First-principles data

Crystal  Symmetry  Method  Highest polar LO phonon frequency [1/cm]
Zn(N3)2  P21/c  r2SCAN and r2SCAN+rVV10  2275
rhombohedral La₂MgMnO₆  R3̄  r2SCAN+U and HSE06  717
EuMg2Sb2  P-3m1  PBEsol+U  253
trigonal BaBiRuO₆  P312  r2SCAN and HSE06  648
monoclinic Ca₂MgFeSi₄O₁₂  C2  r2SCAN+U and HSE06  1136
monoclinic MgNi₂TeO₆  P2₁/c  r2SCAN+U and HSE06  809
Ca2BN2H  Pnma  r2SCAN  1811
monoclinic Ag₂NiMnO₄  P2/m  r2SCAN+U and PBEsol+U  660
orthorhombic ordered Mg₀.₅Cd₀.₅Te  Amm2  r2SCAN and r2SCAN+rVV10  278
CrPuO3  Pnma  r2SCAN+U and HSE06  720
CaMn(SeO4)2  I-4m2  r2SCAN+U and HSE06  964
orthorhombic zirconium molybdate  Pmn2₁  r2SCAN  1017
orthorhombic Sr₂CaP₄  Fdd2  r2SCAN and r2SCAN+rVV10  411
monoclinic ScMo₂O₇F  P2/c  r2SCAN  999
Mo2TeSe3  P3m1  r2SCAN and r2SCAN+rVV10  349
monoclinic K₂Ni(CO₃)₂·4H₂O  P2₁/c  r2SCAN+U+rVV10 and HSE06  3446